HISS predicts that a hole-induced peroxide defect (self-trapped holes, net charge +2) in amorphous In-Ga-Zn oxide of atomic ratio In:Ga:Zn = 1:1:4 (on atoms within a few Å of an O site at the top of the valence band, originally bonded to Zn at 1.90 Å, Zn at 2.00 Å, Zn at 2.04 Å, Zn at 2.05 Å, Fermi level at the conduction band minimum, against the perfect film) (remark: a learned potential made the glass; not checked against measurements, and a related check on crystals missed; one site in one model; includes a lasting rearrangement of the glass) has a defect formation energy, q = +2 of 4.10 eV.

HSE06 (partly with r2SCAN force constants) + T-matrix and Boltzmann transport predicts that a hydrogen interstitial (H_i) in InP (charge +1, no free-carrier scattering, 1e20 defects/cm³) (remark: the same calculation in r2SCAN missed its lab check on dopants that give free carriers; the defect's scattering is probably a little low; rough, as an atom is too loosely held to be harmonic) has an average phonon-defect scattering rate at 0.5 THz of 0.18 ns⁻¹, an average phonon-defect scattering rate at 1 THz of 8.3 ns⁻¹, an average phonon-defect scattering rate at 1.5 THz of 97 ns⁻¹, an average phonon-defect scattering rate at 2 THz of 45 ns⁻¹ and an average phonon-defect scattering rate at 3 THz of 38 ns⁻¹.

a collision-limit estimate on ωB97M-V//PBE0-D3(BJ) predicts that the gas-phase reaction Rh(acac)(C4H6) → Rh(C4H6) + acac (C4H6: butadiene, acac: acetylacetonato) (remark: not checked against measurements; unsure, as CCSD(T) disagrees) has a log10 of the upper limit to the high-pressure-limit rate constant (s⁻¹) at 200 °C of -24.2, a log10 of the upper limit to the high-pressure-limit rate constant (s⁻¹) at 300 °C of -16.2 and a log10 of the upper limit to the high-pressure-limit rate constant (s⁻¹) at 400 °C of -10.6.

r2SCAN on r2SCAN+rVV10 geometries gives a C atom (bonded to H and 2 C, and to Al of the surface) of intact adsorbed benzene on clean α-Al2O3(0001) surface (coverage 0.73 per nm²) a Bader effective charge of carbon in the ground state of -0.29 e, a C Bader charge (core-hole state, incl. hole charge) of -1.39 e and a Bader electron gain ΔN of the adsorbate in response to core ionization (overestimates the transferred charge) of 0.11.

optB88-vdW//r2SCAN+rVV10 predicts that the reaction MoOF4 → MoOF3* + F* (opening one of the surface's Si-N bonds) on a-Si3N4 surface bearing 4.3 NH2 groups and 4.3 NH groups per nm² (1.16 nm² cell) (remark: not checked against measurements; its edge-sharing tetrahedra may be unusually reactive; one patch of a glass that a learned potential made; the slab has a lower form) has a ΔE, separated reactants → adsorbed products of -1.65 eV.

BEEF-vdW on rescaled rev-vdW-DF2 geometries predicts that I_Si in RhSi(011) (MnP type, Si termination, depth 2.6 Å) (axes b < a < c) (remark: the same calculation in rev-vdW-DF2 missed its lab check on pure metals; reference state: a whole plane shifted sideways, so it may depend on the slab's size) has a segregation energy E_seg with respect to the same type of site at a depth of 4.2 Å (negative if this site is favoured) of 0.44 eV.

harmonic transition-state theory on optB88-vdW//rev-vdW-DF2 gives the reaction SiHN(CH3)2* → N(CH3)2* + SiH* on Si/Ti-terminated C54-TiSi2(131) (axes a < b < c) (remark: the same calculation in rev-vdW-DF2 missed its lab check on barriers) a log10 of the rate constant of the forward reaction in s⁻¹ at 200 °C of 11.0, a log10 of the rate constant of the forward reaction in s⁻¹ at 300 °C of 11.4, a log10 of the rate constant of the forward reaction in s⁻¹ at 400 °C of 11.7 and a common logarithm of the rate constant of the back reaction in s⁻¹ per site, at 300 °C and unit coverages of 9.8.

r2SCAN + Landauer transport gives S_Al at the Σ5(210)[001] STGB in NiAl (CsCl structure) (5.45 solute atoms per nm²) (remark: this method missed its lab check on pure metals' clean boundaries; may not be converged) a solute-induced increase in specific grain boundary resistance of 0.169 fΩ m², a specific resistance (resistance × area) of 0.986 fΩ m², a mean probability of electron backscattering at the interface of 50.1 % and a conductance per area from the Landauer formula of 0.5080 ×10¹⁵ S/m².